First-principles data

Calculations on the (010) surface plane of lanthanum yttrium antimonide (LaY5Sb6) (C2/m) (13.1 Å thick film) with r2SCAN meta-GGA yield a mean NN distance of 3.060 Å, a height difference between the highest and lowest nuclei in the film of 11.42 Å and a minimum nearest-neighbour distance of 2.984 Å.
With r2SCAN+rVV10+SOC, we obtain for MoPt2SiGe2 (Pmc2_1) a DOS within ~0.4 eV of EF of 0.232 states/eV per atom.
With PET-MAD-S 1.6 (machine-learned potential), we obtain for tantalum gallium carbide (Ta4GaC3) (P6_3/mmc) an isotropic shear modulus μ (Hill approximation) of 99.89 GPa, a Hill Young's modulus EH of 256.5 GPa, a C11 of 293.9 GPa, a C12 of 124.5 GPa, a C13 of 158.9 GPa and a C33 of 314.8 GPa.
With DFT (PBEsol), we obtain for intermetallic Mo5RuAl2 (P-4m2) a DOS within ~0.4 eV of EF of 0.568 states/eV per atom.
With HSE06+D3(BJ), we obtain for a sulfur-on-tellurium substitution (STe) (next to 3 Sb) in BiSb3Te3 (C2/m) (substituted fraction x = 1/18) a theoretical HOMO-LUMO energy gap ΔEHL of 0.182 eV.
With MACE-MPA-0 (machine-learned potential), we obtain for La substituting for Ta in Ba2BiTaO6 (R-3) (1 in 4) a substitution energy of 2.74 eV.
With DFT (PBEsol), we obtain for a tellurium-on-antimony substitution (TeSb) in Ga6As5Sb (P3m1) (substituted fraction x = 1/4) a theoretical HOMO-LUMO energy gap ΔEHL of 0.000 eV.
Calculations on CdHg3Se2S2 (Cmm2) with r2SCAN+D4 (remark: doubtful: it includes the strain energy of another functional's geometry) yield a formation energy referenced to the P-43m phases of CdHg3Se4 and CdHg3S4 of 5.234 meV per atom.
Calculations on Rh substituting for Si in Si2N2O (Cmc21) (1 in 12) with r2SCAN meta-GGA yield a substitution energy of 7.91 eV.
With HISS, we obtain for a neutral antimony antisite on the phosphorus site (SbP) (site 4 of 4) in In7P4Sb3 (P1) (calculated in a cell of 28 atoms) a theoretical maximum gap around the Fermi energy of 0.818 eV and a theoretical HOMO-LUMO energy gap ΔEHL of 0.818 eV.
Calculations on Cl substituting for Se (4-fold site) in Sr2SnSe4 (Ama2) (1 in 16) with WC yield a theoretical maximum gap around the Fermi energy of 0.988 eV and a theoretical HOMO-LUMO energy gap ΔEHL of 0.000 eV.
With r2SCAN+D3(BJ), we obtain for Bi6SeS5Te3 (Cm) a V/N of 29.1 Å³ per atom.
Calculations on a neutral gallium antisite on the aluminum site (GaAl) in intermetallic Ca2GaAl (Cmcm) (calculated in a cell of 32 atoms) with r2SCAN meta-GGA yield an avg. 1NN radial relaxation around the defect (+ outward, − inward) of 0.005 Å and a maximum host-atom displacement Δr_max of 0.026 Å.
Calculations on a hafnium-on-aluminum substitution (HfAl) (6-fold site) in intermetallic Pt2Al3 (P-3m1) (substituted fraction x = 1/18) with r2SCAN meta-GGA yield a substitution energy of 0.95 eV.
With DFT (PBEsol), we obtain for a (110)-oriented intermetallic MoCo3Al2 surface (P4/mmm) (3.9 Å thick film) a mean NN distance of 2.416 Å, a height difference between the highest and lowest nuclei in the film of 2.365 Å and a minimum nearest-neighbour distance of 2.398 Å.
Calculations on NiAuSnSb (P3m1) with r2SCAN meta-GGA yield a unit-cell parameter a of 4.139 Å, a c of 5.365 Å, a crystal density of 10.35 g/cm³, a mean NN distance of 2.641 Å and a minimum nearest-neighbour distance of 2.616 Å.
With SCAN+rVV10, we obtain for a lithium-on-magnesium substitution (LiMg) (next to 2 Ir, 5 La, 4 Mg and 1 Rh) in intermetallic Mg4La2IrRh (Amm2) (substituted fraction x = 1/12) a DOS within ~0.4 eV of EF of 0.613 states/eV per atom.
Calculations on In substituting for Cd (next to 2 S and 2 Se) in Cd3ZnS3Se (Amm2) (1 in 12) with SevenNet-l3i5+D3(BJ) (machine-learned potential) yield a substitution energy of -0.14 eV.
With DFT (PBEsol), we obtain for a (10-10)-oriented HgPo surface (P3_121) (13.3 Å thick film) a CBM depth below vacuum of 4.25 eV.
With DFT (PBEsol), we obtain for the neutral silver vacancy (VAg) in intermetallic Au3Ag2In (Pmmn) (calculated in a cell of 24 atoms) a DOS within ~0.4 eV of EF of 0.279 states/eV per atom.
With r2SCAN meta-GGA, we obtain for a neutral Br vacancy in a sheet of YHBrI (36-atom cell, from the pure elements) a formation enthalpy of 3.92 eV.
Calculations on a (110)-oriented Ni2Ge3O8 surface (C2/m) (14.6 Å thick film) with HSE06 hybrid DFT yield a surface energy σ of 1.25 J/m².
Calculations on the (100) surface plane of strontium palladium ruthenium germanide (SrPdRuGe2) (I-4m2) (8.4 Å thick film) with LDA (VWN) yield a DOS within ~0.2 eV of EF of 0.461 states/eV per atom.
With r2SCAN+SOC, we obtain for the neutral gallium vacancy (VGa) (next to 2 Ga, 6 Zn and 4 Zr) in intermetallic Zr2Zn3Ga3 (Pmmm) (32-site supercell, all Δμ = 0 relative to the elemental phases) (remark: doubtful: it includes the strain energy of another functional's geometry) a formation enthalpy of 2.06 eV.